Calculated properties

DFT-r2SCAN run on La₂Ni₄InSi₃ (P4̄m2) finished: reflectance at 589 nm = 48.65 %, refractive index at 589 nm = 2.552, extinction coefficient at 589 nm = 2.695, refractive index at 193 nm = 1.712, extinction coefficient at 193 nm = 1.925
DFT-r2SCAN run on Nb₈Ta₃AlMo₄ (Pm3̄m) finished: reflectance at 589 nm = 60.18 %, refractive index at 193 nm = 1.001, extinction coefficient at 193 nm = 3.043
DFT-PBEsol run on VMo2 (P21/m) finished: reflectance at 589 nm = 62.29 %, refractive index at 193 nm = 0.797
AM05 run on 4H-Ge, +3% shear strain between [11-20] and [1-100] (remark: doubtful: the k-mesh, or the interpolation on it, may be too coarse) finished: reflectance at 589 nm = 49.09 %, refractive index at 589 nm = 4.974; vs expt.: unstrained Ge (diamond, Fd-3m): refractive index 4 (298 K)
SCAN run on HfTiRhAu₃ (P4mm) finished: reflectance at 589 nm = 50.59 %, refractive index at 589 nm = 4.213, extinction coefficient at 589 nm = 2.633, refractive index at 193 nm = 1.555, extinction coefficient at 193 nm = 2.328
DFT-r2SCAN run on Cu₆Pd₂BiSb (P6̄m2) finished: reflectance at 589 nm = 62.13 %, refractive index at 589 nm = 2.606, extinction coefficient at 589 nm = 3.811, refractive index at 193 nm = 1.187, extinction coefficient at 193 nm = 1.804
LAK run on NiAs-type ScTe (P6₃/mmc) finished: reflectance at 589 nm = 14.80 %, refractive index at 589 nm = 1.688, extinction coefficient at 589 nm = 0.837, refractive index at 193 nm = 1.836, extinction coefficient at 193 nm = 2.382
AM05 run on La₂PdAs₂ (P6₃/mmc), at 1.5 GPa finished: reflectance at 589 nm = 39.86 %, refractive index at 589 nm = 3.544, extinction coefficient at 589 nm = 1.710, refractive index at 193 nm = 1.621, extinction coefficient at 193 nm = 2.243
rev-vdW-DF2 run on MoSnO₂ (P3m1) finished: reflectance at 589 nm = 80.72 %, refractive index at 589 nm = 0.944, extinction coefficient at 589 nm = 3.976, refractive index at 193 nm = 2.406, extinction coefficient at 193 nm = 1.526
DFT-PBEsol run on TiNbCr₂N₄ (Pmm2), at 4.5 GPa finished: reflectance at 589 nm = 56.72 %, refractive index at 589 nm = 2.624, extinction coefficient at 589 nm = 3.334, refractive index at 193 nm = 2.435, extinction coefficient at 193 nm = 1.902
DFT-r2SCAN run on Cr₃Ni (Pm3̄n), +1% biaxial strain in the (001) plane finished: reflectance at 589 nm = 71.19 %, refractive index at 589 nm = 3.407, extinction coefficient at 589 nm = 5.279, refractive index at 193 nm = 0.853, extinction coefficient at 193 nm = 2.364
DFT-r2SCAN run on PtMoO₄ (P2/c) finished: reflectance at 589 nm = 31.81 %, refractive index at 589 nm = 1.856, extinction coefficient at 589 nm = 1.652, refractive index at 193 nm = 1.841, extinction coefficient at 193 nm = 1.420
DFT-PBEsol run on Zn5CuSiO8 (Immm) finished: reflectance at 589 nm = 12.39 %, refractive index at 589 nm = 2.040, extinction coefficient at 589 nm = 0.269, refractive index at 193 nm = 1.916, extinction coefficient at 193 nm = 0.747
SG4 run on VMo₃ (Fm3̄m), at 5 GPa finished: reflectance at 589 nm = 61.28 %, refractive index at 589 nm = 3.958, extinction coefficient at 589 nm = 4.038, refractive index at 193 nm = 0.806, extinction coefficient at 193 nm = 3.185
DFT-HSE06 run on HfZr₂GeO₈ (I4/mmm) finished: reflectance at 589 nm = 16.82 %, refractive index at 589 nm = 2.390, extinction coefficient at 589 nm = 0.019, refractive index at 193 nm = 2.708, extinction coefficient at 193 nm = 0.587
DFT-PBEsol run on MoCo4Cu (I422) finished: reflectance at 589 nm = 62.64 %, refractive index at 193 nm = 1.187
DFT-r2SCAN run on Y2Ni4InSi3 (P-4m2) finished: reflectance at 589 nm = 46.52 %, refractive index at 589 nm = 2.531, extinction coefficient at 589 nm = 2.542, refractive index at 193 nm = 1.860, extinction coefficient at 193 nm = 2.185
DFT-PBEsol run on Cd5S4Se (I4/m), +2% uniaxial strain along [001], other dimensions held finished: reflectance at 589 nm = 32.77 %, refractive index at 589 nm = 3.663, extinction coefficient at 589 nm = 0.229, refractive index at 193 nm = 1.424, extinction coefficient at 193 nm = 1.994
DFT-PBEsol run on Nb₃Co₂NiSi₃ (P3m1) finished: reflectance at 589 nm = 53.20 %, refractive index at 589 nm = 4.865, extinction coefficient at 589 nm = 2.679, refractive index at 193 nm = 1.446, extinction coefficient at 193 nm = 2.623
HSE06+BSE run on K2NiF4-type Sr₂SnO₄ (I4/mmm), at 3 GPa finished: reflectance at 589 nm = 10.86 %, refractive index at 589 nm = 1.983
optPBE-vdW run on SrSnZnSb₂ (Cmc2₁) finished: reflectance at 589 nm = 56.42 %, refractive index at 589 nm = 4.056, extinction coefficient at 589 nm = 3.415, refractive index at 193 nm = 0.541, extinction coefficient at 193 nm = 1.878
DFT-r2SCAN run on Sc₂C (P3̄m1), at 4 GPa finished: reflectance at 589 nm = 33.86 %, refractive index at 589 nm = 2.931, extinction coefficient at 589 nm = 1.508, refractive index at 193 nm = 1.915, extinction coefficient at 193 nm = 1.607
r2SCAN-L run on NbAg₃ (P4/nmm), -0.5% uniaxial strain along [001] finished: reflectance at 589 nm = 68.27 %, refractive index at 589 nm = 2.067, extinction coefficient at 589 nm = 4.080, refractive index at 193 nm = 0.936, extinction coefficient at 193 nm = 1.700
N12 run on MgTaIr2 (Fm-3m) finished: reflectance at 589 nm = 45.60 %, refractive index at 589 nm = 3.485, extinction coefficient at 589 nm = 2.347, refractive index at 193 nm = 1.475, extinction coefficient at 193 nm = 2.341
optB88-vdW run on W₂AlInSe₈ (Cm) finished: reflectance at 589 nm = 40.04 %, refractive index at 589 nm = 2.849, extinction coefficient at 589 nm = 2.047, refractive index at 193 nm = 1.707, extinction coefficient at 193 nm = 2.048
DFT-PBEsol run on NbAg₅ (P4/mmm) finished: reflectance at 589 nm = 67.39 %, refractive index at 589 nm = 1.722, extinction coefficient at 589 nm = 3.703, refractive index at 193 nm = 0.977, extinction coefficient at 193 nm = 1.629
mBEEF run on Zr₅NbSi₄ (P4/m) finished: reflectance at 589 nm = 49.91 %, refractive index at 589 nm = 3.236, extinction coefficient at 589 nm = 2.810, refractive index at 193 nm = 2.164, extinction coefficient at 193 nm = 2.471
SOGGA run on AgAlSe₂ (Amm2) finished: reflectance at 589 nm = 26.52 %, refractive index at 589 nm = 3.054, extinction coefficient at 589 nm = 0.436, refractive index at 193 nm = 1.859, extinction coefficient at 193 nm = 2.050; vs expt.: AgAlSe2 (chalcopyrite, I-42d): refractive index 2.47
DFT-PBEsol run on KNaZnCdBiSb (P3m1) finished: reflectance at 589 nm = 47.63 %, refractive index at 589 nm = 4.471, extinction coefficient at 589 nm = 2.053, refractive index at 193 nm = 0.772, extinction coefficient at 193 nm = 1.751
DFT-PBEsol run on NdRh₆Ge₄ (P6̄m2), at 16 GPa finished: reflectance at 589 nm = 53.14 %, refractive index at 193 nm = 1.957, extinction coefficient at 193 nm = 1.954
LAK run on La₂Ni₄CuSi₃ (P4̄m2), -1.5% biaxial strain in the (110) plane finished: reflectance at 589 nm = 51.40 %, refractive index at 589 nm = 2.610, extinction coefficient at 589 nm = 2.906, refractive index at 193 nm = 1.708, extinction coefficient at 193 nm = 2.034
mTASK run on Zr₂TiPd₂Ni₂As₄ (Pm), +3% biaxial strain in the (001) plane finished: reflectance at 589 nm = 50.23 %, refractive index at 589 nm = 3.516, extinction coefficient at 589 nm = 2.804, refractive index at 193 nm = 1.873, extinction coefficient at 193 nm = 1.920